Calculated properties

(110)-oriented Heusler MnPd2In surface, 6.7 Å film | PBEsol | net magnetic moment μ 1.1 Bohr magnetons per atom
(110)-oriented Gd2AgZn surface (P4/mmm), 5.1 Å film | CHGNet 0.3.0 (machine-learned potential) | surface energy per unit area 0.6 J/m^2
Ag12Zn3Al (P4/mmm), neutral Zn vacancy (site 2 of 2), 32-atom cell, from the pure elements | vdW-DF3-opt2 (remark: doubtful: it includes the strain energy of another functional's geometry) | ΔE_f 0.8 eV
Hf6AgSb2, film, in (10-10) orientation,, about 13 Å thick (on the ordered crystal's own axes), with Ti for the outermost Hf | r2SCAN | work function Φ 3.8 eV
1T-ZrTe2 (P-3m1), barium at the zirconium position (Ba_Zr), 1 in 9 | rev-vdW-DF2 | ΔE_sub 1.4 eV
BaPt2Zn2 (I4/mmm), strontium at the barium position (Sr_Ba), 1 in 5 | HSE06 | DOS near E_F (about ±0.4 eV) 0.281 states/eV per atom
(110)-oriented half-Heusler HfPtPb surface, 6.8 Å film | vdW-DF-C09 (remark: doubtful: it includes the strain energy of another functional's geometry) | surface energy per unit area 1.8 J/m^2
YCo2P2 (P4/nmm) | PBEsol | bulk modulus 178 GPa